DFT results

crystal; space group; case; functional; V/N [Å³/atom]
orthorhombic BaTlSb; Cmc21, no. 36; -; PBEsol; 37
rhombohedral Sc2Co3Ga; R-3m, no. 166; -0.5% uniaxial deformation along [1-100]; r2SCAN+rVV10; 14